{"compound": "Ca2V2O7", "space_group": "C2/m", "system": "Mo on V's site", "method": "HSE06", "(+1/0) CTL above the VBM [eV]": 3.84, "(+1/0) CTL below the CBM [eV]": 0.94, "(0/-1) CTL above the VBM [eV]": 3.89, "(0/-1) CTL below the CBM [eV]": 0.89}
{"compound": "B6 Na2 O11 Zn1 (110) surface", "space_group": "C2/c, monoclinic", "system": "outermost layer O, subsurface Na, O, B, BO and NaBO2, from the bulk band edges", "method": "r2SCAN", "ionisation energy [eV]": 6.35}